DFT results

- Li3YBi2 in I-42d: DFT (r2SCAN) ρ 5.24 g/cm3, energy above the lowest-energy combination of other phases 100 meV/atom, cohesive energy E<sub>c</sub> 2.95 eV/atom
- NiZnCs<sub>2</sub>O<sub>4</sub> in I-4, no. 82: r2SCAN+U ρ 5.22 g/cm3, energy above the lowest-energy combination of other phases 120 meV/atom